Calculated properties

At the PET-OMat-S (machine-learned potential) level, FeRu₄CoAl₆ (Amm2) (remark: not the ground state) shows a transverse speed of sound in a polycrystal of 3.455 km/s and an elastic Debye temperature of 486.9 K. According to SevenNet-0 (machine-learned potential), HfTa₅Ir₁₀ (P2/m) has a transverse speed of sound in a polycrystal of 1.160 km/s and an elastic Debye temperature of 156.7 K. At the DFT-PBEsol level, Ru₂BC₃ (Fmm2) shows a transverse speed of sound in a polycrystal of 4.049 km/s and an elastic Debye temperature of 655.4 K. At the DFT-PBEsol level, In₃Al₂PSb₄ (Cm) shows a transverse speed of sound in a polycrystal of 2.239 km/s and an elastic Debye temperature of 238.8 K. At the SevenNet-l3i5 (machine-learned potential) level, Mn3WFe2B4 (Amm2) shows a transverse speed of sound in a polycrystal of 3.381 km/s and an elastic Debye temperature of 538.0 K. At the MACE-MPA-0+D3(BJ) (machine-learned potential) level, NaLiScSbS4 (P2/m) shows a transverse speed of sound in a polycrystal of 3.049 km/s and an elastic Debye temperature of 374.2 K. According to PET-OMat-S (machine-learned potential), MnCo₂Pd₃Ni₉ (Cm) has a transverse speed of sound in a polycrystal of 2.891 km/s and an elastic Debye temperature of 420.8 K. According to SevenNet-l3i5 (machine-learned potential), Ca7ZnRu2O12 (R32) has a transverse speed of sound in a polycrystal of 3.003 km/s and an elastic Debye temperature of 429.1 K. According to DFT-PBEsol, MnPd₈ (I4/mmm) has a transverse speed of sound in a polycrystal of 2.347 km/s and an elastic Debye temperature of 322.6 K. According to PET-MAD-S 1.6+D3(BJ) (machine-learned potential), CsHg₂TlTe₃Se (P1) has a transverse speed of sound in a polycrystal of 1.101 km/s and an elastic Debye temperature of 107.6 K. According to PET-OMat-S (machine-learned potential), Ni4In2SnBi5 (P-42m) has a transverse speed of sound in a polycrystal of 1.289 km/s and an elastic Debye temperature of 152.4 K. At the PET-OMat-S (machine-learned potential) level, FeCoPd₂Ni₅ (Cm) shows a transverse speed of sound in a polycrystal of 2.855 km/s and an elastic Debye temperature of 415.0 K. According to PET-OMat-S (machine-learned potential), PtZn₇Ag (Fmm2) has a transverse speed of sound in a polycrystal of 1.475 km/s and an elastic Debye temperature of 201.0 K. At the DFT-PBEsol level, TiIr₂RhAl₄ (R3̄m) (remark: not the ground state) shows a transverse speed of sound in a polycrystal of 2.687 km/s and an elastic Debye temperature of 374.4 K. At the DFT (r2SCAN) level, MgTa2Se2S2 (Pnnm) shows a transverse speed of sound in a polycrystal of 2.736 km/s and an elastic Debye temperature of 336.7 K. At the DFT (r2SCAN) level, Cu4In2SnSb (Pm) shows a transverse speed of sound in a polycrystal of 1.695 km/s and an elastic Debye temperature of 216.8 K. According to PET-OMat-S (machine-learned potential), Ba4Ca8AlPb3 (Cm) has a transverse speed of sound in a polycrystal of 1.735 km/s and an elastic Debye temperature of 166.8 K. According to DFT (r2SCAN), Ca2CdSbBi (Cmc21) has a transverse speed of sound in a polycrystal of 2.017 km/s and an elastic Debye temperature of 213.1 K. At the MACE-MPA-0 (machine-learned potential) level, SrCa₃MgZn₃ (Fmmm) shows a transverse speed of sound in a polycrystal of 2.303 km/s and an elastic Debye temperature of 250.7 K. According to PET-MAD-S 1.6 (machine-learned potential), Cu2GaBSe2S2 (Ama2) has a transverse speed of sound in a polycrystal of 2.701 km/s and an elastic Debye temperature of 343.6 K. At the DFT (r2SCAN) level, Sr₆AlInO₂ (Fm3̄m) shows a transverse speed of sound in a polycrystal of 2.269 km/s and an elastic Debye temperature of 248.2 K. At the MACE-MPA-0 (machine-learned potential) level, Sn₄P₅N₃ (R3) (remark: doubtful: it relaxed to a cell whose proportions differ from the given one's by over 8%) shows a transverse speed of sound in a polycrystal of 1.565 km/s and an elastic Debye temperature of 197.1 K. At the MACE-MPA-0 (machine-learned potential) level, IrRh₅Co₈ (C2) shows a transverse speed of sound in a polycrystal of 3.204 km/s and an elastic Debye temperature of 456.8 K. At the DFT-PBEsol level, Y₂PbTe₄ (C2/m) shows a transverse speed of sound in a polycrystal of 1.641 km/s and an elastic Debye temperature of 166.3 K.